First-principles data

With MS-B86bl, we obtain for MoRh4Pt4 (I4/mmm) a density of states N(E) averaged over approximately EF ± 0.2 eV of 0.930 states/eV per atom. With LDA, we obtain for the Ru4IrNiAl4 (110) surface (P4mm) (8.3 Å film) a density of states N(E) averaged over approximately EF ± 0.2 eV of 0.980 states/eV per atom. Calculations on a (10-10) film of Ta2Co3Sn (about 13 Å thick (on the ordered crystal's own axes), with Fe for the outermost Co) with PBEsol (remark: doubtful) yield a density of states N(E) averaged over approximately EF ± 0.2 eV of 1.187 states/eV per atom, a DOS spin polarization near EF of 5.92 % and a largest on-site spin moment of 2.498 μ_B. With r2SCAN, we obtain for La2Sc2Sb2P (I4/mmm) a density of states N(E) averaged over approximately EF ± 0.2 eV of 0.847 states/eV per atom. Calculations on AgIn4 (I4/mmm) with PBEsol (remark: doubtful) yield a density of states N(E) averaged over approximately EF ± 0.2 eV of 0.367 states/eV per atom. With r2SCAN+SOC, we obtain for the BaMgAgGe2 (100) surface (I-4m2) (4.5 Å film) (remark: doubtful) a density of states N(E) averaged over approximately EF ± 0.2 eV of 0.416 states/eV per atom. With HSE06, we obtain for the Pd5Zn2Al (100) surface (I4/mmm) (8.0 Å film) a density of states N(E) averaged over approximately EF ± 0.2 eV of 0.253 states/eV per atom. Calculations on the (010) surface of Nb3Ru (Immm) (9.0 Å film) with PBEsol yield a density of states N(E) averaged over approximately EF ± 0.2 eV of 0.856 states/eV per atom. Calculations on the Sc2SbSe (11-20) surface (P-6m2) (9.8 Å film) with HSE06 yield a density of states N(E) averaged over approximately EF ± 0.2 eV of 0.355 states/eV per atom. With vdW-DF3-opt2, we obtain for a thin film exposing the (11-20) face of ordered Hf0.75Ti0.25P (about 7 Å thick, with Sb for the outermost P) a density of states N(E) averaged over approximately EF ± 0.2 eV of 0.674 states/eV per atom. With HSE06, we obtain for a thin film exposing the (001) face of ZrMnGe (about 14 Å thick (on the ordered crystal's own axes), with Ti for the outermost Zr) a density of states N(E) averaged over approximately EF ± 0.2 eV of 0.313 states/eV per atom. Calculations on the Zr3Co2Cu3 (10-10) surface (P-62m) (17.0 Å film) with PBEsol yield a density of states N(E) averaged over approximately EF ± 0.2 eV of 0.909 states/eV per atom. Calculations on the Pu2TaRh9 (0001) surface (P-3m1) (20.4 Å film) with HSE06 yield a density of states N(E) averaged over approximately EF ± 0.2 eV of 1.004 states/eV per atom. With HSE12s, we obtain for the (110) surface of CaY4Rh5 (P4/mmm) (4.8 Å film) a density of states N(E) averaged over approximately EF ± 0.2 eV of 0.434 states/eV per atom. With r2SCAN+SOC, we obtain for Sc3RhIn3Sn2 (P-62m) a density of states N(E) averaged over approximately EF ± 0.2 eV of 0.350 states/eV per atom. With r2SCAN, we obtain for the FrVTe2 (001) surface (C2/c) (11.3 Å film) (remark: doubtful: the cell's symmetry or starting geometry may have kept it from a lower structure) a density of states N(E) averaged over approximately EF ± 0.2 eV of 0.336 states/eV per atom and a DOS spin polarization near EF of 100 %. With r2SCAN, we obtain for a (100) film of VPd2 (about 12 Å thick, with Pt for the outermost Pd) a density of states N(E) averaged over approximately EF ± 0.2 eV of 0.906 states/eV per atom. Calculations on NiAu8 (I4/mmm) with PBEsol+SOC yield a density of states N(E) averaged over approximately EF ± 0.2 eV of 0.396 states/eV per atom. With SG4, we obtain for a (101) film of Hf2Ni2Ga (about 12 Å thick (on the ordered crystal's own axes), with Pt for the outermost Ni) a density of states N(E) averaged over approximately EF ± 0.2 eV of 0.682 states/eV per atom. Calculations on the Y5Au4Al (101) surface (P4/mmm) (10.5 Å film) with PBEsol yield a density of states N(E) averaged over approximately EF ± 0.2 eV of 0.850 states/eV per atom. With PBEsol, we obtain for the ZrRuRhGa (110) surface (F-43m) (8.8 Å film) a density of states N(E) averaged over approximately EF ± 0.2 eV of 0.473 states/eV per atom. Calculations on the Ti2VMo2 (0001) surface (R-3m) (13.5 Å film) with r2SCAN yield a density of states N(E) averaged over approximately EF ± 0.2 eV of 1.173 states/eV per atom. Calculations on the Ir5RhAl6 (010) surface (Cmmm) (19.0 Å film) with r2SCAN yield a density of states N(E) averaged over approximately EF ± 0.2 eV of 0.240 states/eV per atom. With PBEsol, we obtain for the ordered Zr0.5Ti0.5Si2 (010) surface (P-1) (15.1 Å film) a density of states N(E) averaged over approximately EF ± 0.2 eV of 0.379 states/eV per atom.